DFT results

Task: estimate the RPBE on r2SCAN geometries result for Ag in solid solution in rhodium aluminide (RhAl) (Pm$\bar{3}$m) (rich limits from the elemental reference phases or the onset of spontaneous vacancy formation, neglecting secondary compound phases) (remark: the same calculation in r2SCAN missed its lab check; this route is in doubt).
Answer: activation energy for Rh-vacancy-mediated diffusion at equilibrium under Rh-rich conditions, referenced to the most stable site 6.71 eV and activation energy for Rh-vacancy-mediated diffusion at equilibrium under Al-rich conditions, referenced to the most stable site 2.94 eV